Calculated properties

DFT (r2SCAN) run on interstitial Co atom in organosilicate glass (SiCOH) with a single methyl group per Si, in the -1 charge state, mean over the most stable site of each cell (remark: the glass is a bond-switching model) finished: Bader charge of Co = 0.36 e, net spin moment = 2 μB
r2SCAN+rVV10 run on one Co atom on free-standing monolayer 1H-MoTe2 with one Mo vacancy, where it lands finished: Bader charge of Co = 0.19 e, Hirshfeld moment of Co = 0.98 μB, net spin moment = 3 μB, shortest Co-Te distance = 2.58 Å
DFT (r2SCAN) run on NbB2 (P6/mmm), Co migration by the vacancy mechanism, on Nb's site, paired with a vacancy of Nb finished: Bader charge of Co (in the lowest state) = 0.27 e, magnetic moment of Co (in the lowest state) = 0.0 μB, relaxation volume (in the lowest state) = -6.0 Å³, shortest Co-B distance (in the lowest state) = 2.04 Å
DFT (r2SCAN) run on Ir (Fm-3m), Co migration by the vacancy mechanism, on Ir's site, paired with a vacancy of Ir finished: Bader charge of Co (in the lowest state) = 0.57 e, magnetic moment of Co (in the lowest state) = 1.96 μB, relaxation volume (in the lowest state) = -7.6 Å³, shortest Co-Ir distance (in the lowest state) = 2.69 Å
DFT (r2SCAN) run on cadmium(II) telluride (#216), substitutional Co on the Cd site at the (111) intrinsic stacking fault, charge state 0 finished: Bader charge of Co (on the site nearest the fault plane) = 0.64 e, distance from Co to its nearest atom (on the site nearest the fault plane) = 2.637 Å, Bader charge of Co (far from the fault) = 0.64 e, distance from Co to its nearest atom (far from the fault) = 2.636 Å, relaxation volume (far from the fault) = -19.0 Å³
r2SCAN on r2SCAN+rVV10 geometries run on CoSi2(111) (bare, Si-Co-Si termination), surface Co atom (bonded to 7 Si, and to Si of the adsorbate; 0.4 Å below the adsorbate-free surface's top heavy atom) beside reacted SiMeCl3 (split into CH3Cl2Si (on Co and Si) and Cl (on Co and Si)), adsorbate coverage of 0.91 per nm² (remark: other products may be lower) finished: Bader charge of Co (ground state) = -1.11 e, Bader charge of Co (with the core hole, counting its charge) = -0.81 e
r2SCAN+rVV10 run on one Co atom on suspended single-layer 1T-HfSe2 with a closest-spaced pair of V_Se, one per face, as adsorbed finished: Bader charge of Co = -0.80 e, shortest Co-Se distance = 2.37 Å, shortest Co-Hf distance = 2.47 Å
r2SCAN on r2SCAN+rVV10 geometries run on bare Co(0001), surface Co atom (bonded to 9 Co, and to Al of the adsorbate; level with the adsorbate-free surface's top heavy atom; one of 3 alike) beside reacted AlMe3 (split into CH3Al (on Co) and 2 × CH3 (on Co)), coverage 1.19 per nm² (remark: other products may be lower) finished: Bader charge of Co (ground state) = -0.38 e, Bader charge of Co (with the core hole, counting its charge) = -0.37 e, local spin moment of Co (ground state) = 1.71 μB, local spin moment of Co (with the core hole) = 0.39 μB
DFT (r2SCAN) run on additional cobalt atom in the amorphous Al2O3 matrix, in the -1 charge state, mean over the most stable site of each cell (remark: a learned potential made the glass) finished: Bader charge of Co = -0.47 e, net spin moment = 2 μB
DFT (r2SCAN) run on an extra Co atom in amorphous Si2N2O, charge 0, mean over cells' lowest sites (remark: a learned potential made the glass; the guest binds to a flaw of the glass in some cells) finished: Bader charge of Co = 0.17 e, net spin moment = 1.7 μB
DFT (r2SCAN) run on HfN (Fm-3m), Co on N's site finished: Bader charge of Co = -2.10 e, magnetic moment of Co = 0.0 μB, relaxation volume = 10.4 Å³, shortest Co-Hf distance = 2.33 Å
DFT (r2SCAN) run on wolfram (#223), Co hopping between interstitial positions finished: Bader charge of Co (in the lowest state) = -0.86 e, magnetic moment of Co (in the lowest state) = 0.73 μB, relaxation volume (in the lowest state) = 14.8 Å³, shortest Co-W distance (in the lowest state) = 2.20 Å
DFT (r2SCAN) run on MoN (Pnma), interstitial Co finished: Bader charge of Co = 0.28 e, magnetic moment of Co = 0.0 μB, relaxation volume = 11.5 Å³, shortest Co-N distance = 1.80 Å
DFT (r2SCAN) run on elemental ruthenium (#194), Co solute atom at an Ru lattice site near the I2 SF on (0001) finished: Bader charge of Co (on the site nearest the fault plane) = 0.23 e, distance from Co to its nearest atom (on the site nearest the fault plane) = 2.631 Å, Bader charge of Co (far from the fault) = 0.19 e, distance from Co to its nearest atom (far from the fault) = 2.622 Å, relaxation volume (far from the fault) = -2.2 Å³
DFT (r2SCAN) run on extra cobalt atom in porous organosilicate glass (SiCOH) with a 2:3 methyl-to-Si ratio, in the +2 charge state, mean over the most stable site of each cell (remark: the glass is a bond-switching model) finished: Bader charge of Co = 1.39 e, net spin moment = 3 μB
DFT (r2SCAN) run on additional cobalt atom in the amorphous Si3N4 matrix, +1 charge state, average over supercells (remark: a learned potential made the glass) finished: Bader charge of Co (at the transition state of migration) = 0.64 e, net spin moment (at the transition state of migration) = 2 μB, distance from Co to its nearest atom (at the transition state of migration) = 1.92 Å, strain energy of the glass (at the transition state of migration) = 2.22 eV
r2SCAN+rVV10 run on one Co atom on free-standing graphene with a four-atom hole (one C and its three neighbours), where it lands finished: Bader charge of Co = 0.79 e, Hirshfeld moment of Co = 1.20 μB, net spin moment = 1 μB, shortest Co-C distance = 1.80 Å
DFT (r2SCAN) run on NiAl (Pm-3m), Co on Ni's site at the antiphase boundary on (110), with a shift of 1/2[1-11], after sliding sideways from the ideal structure finished: Bader charge of Co (on the site nearest the fault plane) = -1.89 e, distance from Co to its nearest atom (on the site nearest the fault plane) = 2.47 Å, Bader charge of Co (far from the fault) = -1.97 e, distance from Co to its nearest atom (far from the fault) = 2.48 Å, relaxation volume (far from the fault) = 0.2 Å³
DFT (r2SCAN) run on TiTaN2 (#141), Co(N), chemically ordered alloy finished: Bader charge of Co = -1.65 e, magnetic moment of Co = 0.0 μB, relaxation volume = 9.2 Å³, shortest Co-Ti distance = 2.18 Å, shortest Co-Ta distance = 2.26 Å
DFT (r2SCAN) run on VN (P-6m2), Co on V's site finished: Bader charge of Co = 0.82 e, magnetic moment of Co = 1.83 μB, relaxation volume = -0.2 Å³, shortest Co-N distance = 2.11 Å, shortest Co-V distance = 2.60 Å
DFT (r2SCAN) run on ZrB2 (P6/mmm), Co migration by the interstitial mechanism finished: Bader charge of Co (at the transition state) = -0.44 e, magnetic moment of Co (at the transition state) = 0.0 μB, relaxation volume (at the transition state) = 16.3 Å³, shortest Co-B distance (at the transition state) = 1.96 Å, shortest Co-Zr distance (at the transition state) = 1.99 Å
DFT (r2SCAN) run on rhenium (#194), Co diffusion by exchange with a vacancy, on the Re sublattice, in a pair with one Re vacancy finished: Bader charge of Co (at the transition state) = 0.16 e, magnetic moment of Co (at the transition state) = 1.83 μB, relaxation volume (at the transition state) = -4.7 Å³, shortest Co-Re distance (at the transition state) = 2.50 Å
DFT (r2SCAN) run on ruthenium monoaluminide (#221), substitutional Co on the Ru sublattice at an anti-phase boundary on (112), 1/2[11-1] shift, after a sideways translation away from the ideal geometry (remark: this method probably overstates the magnetism) finished: Bader charge of Co (on the site nearest the fault plane) = -0.51 e, distance from Co to its nearest atom (on the site nearest the fault plane) = 2.478 Å, Bader charge of Co (far from the fault) = -1.20 e, distance from Co to its nearest atom (far from the fault) = 2.558 Å, relaxation volume (far from the fault) = -3.0 Å³
r2SCAN+rVV10 run on one Co atom on free-standing pristine monolayer 1H-WSe2, at 6% biaxial tension, as adsorbed finished: Bader charge of Co = 0.56 e, shortest Co-Se distance = 2.36 Å, shortest Co-W distance = 2.60 Å
DFT (r2SCAN) run on additional cobalt atom in the amorphous CaMgSi2O6 matrix, in the +2 charge state, mean over the most stable site of each cell (remark: a learned potential made the glass) finished: Bader charge of Co = 1.34 e, net spin moment = 3 μB
DFT (r2SCAN) run on titanium carbosilicide (#194), Co(i) finished: Bader charge of Co = -1.01 e, magnetic moment of Co = 0.85 μB, relaxation volume = 8.2 Å³, shortest Co-Si distance = 2.17 Å, shortest Co-Ti distance = 2.46 Å
DFT (r2SCAN) run on ZrN (Fm-3m), Co migration by the interstitial mechanism finished: Bader charge of Co (at the transition state) = -0.02 e, magnetic moment of Co (at the transition state) = 0.0 μB, relaxation volume (at the transition state) = 15.5 Å³, shortest Co-N distance (at the transition state) = 1.88 Å, shortest Co-Zr distance (at the transition state) = 2.10 Å